Crystal	System	Functional	Remark	Result
bare Ru(0001) substrate	ordered monolayer of the thiol C12H10S (R-SH → RS* + ½ H2, R = biphenyl-4-yl), 3.17 molecules per nm², 1 per cell	BEEF-vdW on rev-vdW-DF2 geometries	not checked against measurements	reaction energy per molecule (from the uncoated surface and the gas, negative if favourable) -2.15 eV; work function of the uncoated surface 5.23 eV
a C dangling bond (backed by three Si) near the interface of SiO2 on the polar faces of 4H-SiC	0.8 Å into the 4H-SiC from interface 2, the C face, (000-1), of 4H-SiC against SiO2, total charge 0, reaction: C• + H2O → C-OH + H	HISS	one path at one site in one model; not checked against measurements	forward barrier 2.69 eV; reverse barrier 1.04 eV; reaction energy (final less initial state) 1.65 eV
PhSH adsorbed on amorphous SiO2 with 4.1 OH per nm²	coverage 0.69 per nm², intact	rev-vdW-DF2//r²SCAN+rVV10	the same calculation in r2SCAN+rVV10 missed its lab check; one small patch, and a learned potential made the glass; the surface is metastable, as it has a lower form	adsorption energy (negative if bound) -0.90 eV
a-InGaZnO$_4$ (low density, 4.75 g/cc)	O atom (neighbours In at 2.12 Å (which has 5 O), In at 2.19 Å (5 O), In at 2.38 Å (5 O)), defect-free, quenched sample 3, 1 eV broadening, energy scale calibrated to ZnO's measured peak	LAK with a full core hole on r²SCAN geometries	such values missed their lab check; a learned potential made the glass	onset of the O K-edge absorption (where the cross-section reaches 0.25 Mb) 530.70 eV; centroid of the O K-edge absorption (over 528 to 548 eV) 537.55 eV; peak energy of the O K-edge absorption (1st of 2 peaks) 532.6 eV; peak energy of the O K-edge absorption (2nd of 2 peaks) 537.8 eV